HSE06 run on Mg7HgTa4O18 (P3, no. 143) finished: calculated band gap Eg = 4.72 eV
r2SCAN+rVV10 run on Ra2TiO4 (Cmcm, no. 63) finished: calculated band gap Eg = 2.73 eV
r2SCAN run on TiTaRu2 (Fm-3m, no. 225) finished: calculated band gap Eg = 0.00 eV
r2SCAN run on KAgSb (P4/nmm) finished: calculated band gap Eg = 0.00 eV
DD-r2SCANH with spin-orbit coupling run on SrMg2Sb2 (P-3m1, no. 164) finished: calculated band gap Eg = 1.59 eV
r2SCAN+rVV10 run on Tl4HgI6 (P4/mnc) finished: calculated band gap Eg = 1.31 eV
evGW0 run on OsAsP (P2/m, no. 10) finished: calculated band gap Eg = 1.02 eV
r2SCAN run on Au2GaAl3 (I-42d) finished: calculated band gap Eg = 0.00 eV